DFT-r2SCAN run on YNiP (space group P63/mmc), (10-12) surface finished: E_ads(C) from r2SCAN = 2.47 eV